{"compound": "wurtzite AlN", "space_group": "P63mc", "system": "Y on Al's site next to interstitial N, charge -1", "method": "DFT (r2SCAN)", "Bader charge of N (one atom 1.1 Å from the defect's centre) [e]": -1.50, "Bader charge of N (one atom 1.5 Å from the defect's centre) [e]": -1.50, "Bader charge of Al (one atom 2.4 Å from the defect's centre) [e]": 2.42, "Bader charge of Al (one atom 2.5 Å from the defect's centre) [e]": 2.39, "Bader charge of N (mean over 2 atoms 2.5 Å from the defect's centre) [e]": -2.29, "Bader charge of Al (one atom 3.0 Å from the defect's centre) [e]": 2.39}